Computed values

| Compound | Space group | Case | Theory | Remark | Result | experiment |
|---|---|---|---|---|---|---|
| tetragonal Ru3Co2Ni | P4/mmm | - | SevenNet-l3i5 (machine-learned potential) | - | C44 151.0 GPa | - |
| trigonal IrCo2 | P-3m1 | - | MACE-MPA-0 (machine-learned potential) | not the ground state | C44 114.2 GPa; polycrystalline Poisson's ratio ν (Hill average) 0.274; longitudinal sound velocity vl (polycrystalline) 5.653 km s⁻¹; transverse elastic wave velocity in the polycrystal 3.152 km s⁻¹; Debye temperature ΘD from the average sound velocity 450.9 K | - |
| metallic rhodium | - | - | DFT-PBE | - | C44 187.1 GPa; transverse elastic wave velocity in the polycrystal 3.567 km s⁻¹; Debye temperature ΘD from the average sound velocity 488.4 K | C44 = 184 GPa (single crystal), transverse speed of sound = 3470 m/s, Debye temperature = 480 K (low-temperature value) |
| wurtzite aluminum arsenide | - | same cell size and shape as GaAs | MACE-MPA-0 (machine-learned potential) | - | C44 29.26 GPa; polycrystalline Poisson's ratio ν (Hill average) 0.316; longitudinal sound velocity vl (polycrystalline) 5.997 km s⁻¹; transverse elastic wave velocity in the polycrystal 3.111 km s⁻¹; Debye temperature ΘD from the average sound velocity 360.9 K | unstrained AlAs (F-43m): longitudinal speed of sound = 5.7 km/s (approximate, derived from GaAs/AlAs superlattice line frequencies with elastic model, along growth axis, Raman folded acoustic phonons); unstrained AlAs (cubic, F-43m): Debye temperature = 417 K (300 K); unstrained AlAs (zincblende, F-43m): Poisson's ratio = 0.3 |